TASK predicts that monoclinic Zn5MgS2Se4 [Cm, monoclinic] has a directionally averaged hole effective mass (harmonic mean) of 0.485 m₀.